{"compound": "cubic FeHfInIr", "space_group": "#216", "method": "r2SCAN", "states at the Fermi level [per eV per atom]": 0.43}
{"compound": "tetragonal BaGaMgPt2", "space_group": "#119", "method": "r2SCAN", "computed band gap with spin-orbit coupling [eV]": 0.00}